r2SCAN gives YbTaO4 in P2/c a vibrational free energy at 50 K of 67 meV/atom, a vibrational free energy at 100 K of 65 meV/atom, a vibrational free energy at 200 K of 55 meV/atom, a vibrational free energy at 298 K of 38 meV/atom, a vibrational free energy at 600 K of -51 meV/atom and a vibrational free energy at 1000 K of -224 meV/atom.

r2SCAN gives Nb2Te in P4/nmm a plasma frequency of 2.3 eV, a root-mean-square Fermi velocity of 0.22 ×10⁶ m/s, an electron–phonon coupling-weighted log-average phonon energy ħω_log of 13 meV, an Allen–Dynes root-mean-square phonon frequency ω_2 of 16 meV, a λ⟨ω²⟩ of 270 meV² and an energy below which phonons contribute 50% of the EPC constant λ of 13 meV.

HSE06 with spin–orbit coupling gives In3ZnAsSe4 in P1, no. 1 a thermoelectric power of the undoped crystal along its lowest-resistivity direction at 900 K of -532 uV/K, a Seebeck coefficient S of the undoped material at 900 K along the axis of second-highest conductivity of -626 uV/K and a zero-doping Seebeck coefficient at 900 K in the third most conductive principal direction of -638 uV/K.

r2SCAN+U predicts that CrVO4-type VPO4 in Cmcm, no. 63 (at a temperature of 300 K) has a force from third-order IFCs as % of that from second-order IFCs at classical thermal displacements of 13, a Γ_4ph as a percentage of Γ_total for heat-carrying phonons of 3 and a wave-like tunneling share of κ_L in percent of 1.

r2SCAN gives Sr2(SeO4)F2 in C2/c (at 300 K) an a-axis phonon thermal conductivity κ_ph of 1.9 W/mK, a lattice thermal conductivity along the b axis of 2.0 W/mK and a κ_ph ∥ c of 2.3 W/mK.

HSE06 with spin–orbit coupling gives p-type carriers in Ge3Si13 in P1, no. 1 a S at carrier concentration 1e+18 cm⁻³ and T = 600 K of 584 uV/K, a S at carrier concentration 1e+19 cm⁻³ and T = 600 K of 387 uV/K, a S at carrier concentration 1e+20 cm⁻³ and T = 600 K of 201 uV/K and a S at carrier concentration 1e+21 cm⁻³ and T = 600 K of 60 uV/K.

r2SCAN with spin–orbit coupling predicts that the scandium iridium silicide ScIrSi in Pnma, no. 62 (remark: The undoped crystal's own electrons and holes change the coefficient by 10 μV/K or more up to 10²¹ per cm³ at 300 K, up to 10²¹ at 600 K and up to 10²¹ at 900 K, and the second set's often at heavier doping and lower temperature too. Those values, of which some even have their sign reversed, hang on the overlap, and on giving electrons and holes the same relaxation time. HSE06 gives these bands no gap) has a c-axis Seebeck coefficient α_c (undoped, T = 300 K) of 19 uV/K, a c-axis Seebeck coefficient α_c (undoped, T = 600 K) of 36 uV/K and a c-axis Seebeck coefficient α_c (undoped, T = 900 K) of 41 uV/K.

r2SCAN gives the cadmium beryllium sulfide Cd4BeS5 in I-4, no. 82 a powder d_eff of 10.8 pm/V, a d_max for E(2ω) ∥ E(ω) of 14.7 pm/V and a Miller's rule coefficient Δ of 0.122 pm/V.